Simulation summary

compound & symmetry & case & functional & calculated widest gap near the Fermi level [eV] & calculated gap between filled and empty levels [eV] \\
\hline
ScAl5N6 & P3m1 & Ge substituting for Al (site 1 of 5), 1 in 20 & r2SCAN meta-GGA & 2.498 & 0.235 \\